First-principles data

rev-vdW-DF2 predicts that CH4 adspecies on the Al termination of Al3Ta(110) (remark: this method missed its lab check on binding energies) has a harmonic free energy of adsorption at 10 Pa and 200 °C of 0.67 eV, a harmonic free energy of adsorption at 10 Pa and 300 °C of 0.82 eV and a harmonic free energy of adsorption at 10 Pa and 400 °C of 0.96 eV.

r2SCAN on HSE06 geometries gives Hf-site La in ordered Hf0.5Zr0.5O2 (Pc, no. 7) (polar orthorhombic phase, Hf and Zr in alternate (001) planes, charge 0, spin 1/2, about C1 symmetry, nucleus: Hf with 7 O at 2.09 to 2.20 Å, 2.13 Å from the atom with the most spin) (remark: a lower, rearranged state exists; the defect's images may have set the spin's place) a spin-up minus spin-down electron count in the atom's Voronoi cell of -0.008 electrons.

HSE06 on r2SCAN geometries predicts that InAs (F-43m) with Al on 6.25% of the In sites (1.1×10²¹ cm⁻³) (periodic array of neutral dopants, at the undoped r2SCAN+rVV10 lattice, no spin-orbit coupling) (remark: not checked against measurements) has an electron–dopant coupling strength (RMS matrix element × cell volume, Δk = 1.03 Å⁻¹, 1.19 eV from the CB edge) of 13 eV Å³.

transition-state theory on HSE06-D3(BJ)//r2SCAN+rVV10 gives the reaction Cl* + H* → HCl(g) (recombinative desorption) at the two atoms of one dimer (Si-Cl and Si-H) on strained Si0.75Ge0.25(001)-(2×1):H, lattice-matched in plane to Si (−1.0%), with the reaction site excluded from the H coverage (lateral cell area of 2.36 nm²) (remark: r2SCAN+rVV10 missed its lab check on barriers; one random arrangement of the alloy; the products lie above the transition state; the saddle may be that of another motion) a log10 of the rate constant in s⁻¹ at 400 °C of -5.5, a log10 of the rate constant in s⁻¹ at 600 °C of -0.8, a log10 of the rate constant in s⁻¹ at 800 °C of 2.1 and a log10 of the rate constant in s⁻¹ at 1000 °C of 4.1.

CCSD(T)//ωB97X-D3(BJ) gives gaseous Zr(SiH3)Cl3 (name: trichloro(silyl)zirconium) (remark: not checked against measurements) an IP_vert of 9.61 eV, an IP_ad of 8.97 eV, a vertical electron affinity of 1.32 eV, an adiabatic electron affinity EA_ad of 1.77 eV and a VDE of the anion of 2.15 eV.

RPBE + Boltzmann transport predicts that YCo2Si2 (I4/mmm) (remark: the same calculation in r2SCAN missed its lab check) has a ρa(373 K), phonon-limited of 25.1 μΩ-cm, a phonon-limited electrical resistivity along c at 373 K of 13.8 μΩ-cm and an average electrical resistivity over crystal directions at 373 K, phonon scattering only of 19.7 μΩ-cm.

ωB97M-V/SMD//B3LYP-D4 with no outer waters predicts that [TiOCl4]2- (solvent: water) (square pyramidal, singlet) has an ε_HOMO of -9.087 eV, an E_LUMO (possibly a diffuse state) of 0.454 eV, a ΔG_solv (implicit solvent) of -716.5 kJ/mol and a dipole moment relative to the centre of mass of 1.94 D.

r²SCAN predicts that an O atom (bonded to 1 In, 1 Ga and 1 Zn at 1.85 to 2.18 Å) in non-crystalline In–Ga–Zn oxide with [In]:[Ga]:[Zn] = 5:1:6 (pristine, quenched model 1) (remark: such values missed their lab check; a learned potential made the glass; the sign means little, as η is near 1) has a ¹⁷O quadrupole coupling C_Q (eQV_zz/h) of 3.67 MHz and a η (EFG) of 0.92.